First-principles data

ωB97M-V//r²SCAN+rVV10 run on amorphous SiO2 with 4.1 OH/nm², reaction O-H* + Zr(NMe2)4 → O-Zr(NMe2)3* + HNMe2 (Zr(NMe2)4 = tetrakis(dimethylamido)zirconium) at a full inhibitor layer of acetic acid (bound by AcOH + OH* → C2H3O2* + H2O; 3.4 per nm²), 1.45 nm² of surface per supercell (remark: not checked against measurements; from a constrained structure, not a true saddle; one patch of a glass that a learned potential made; the slab has a lower form) finished: apparent barrier (transition state vs. separated reactants) = -0.06 eV, energy barrier with respect to the adsorbed state = 1.12 eV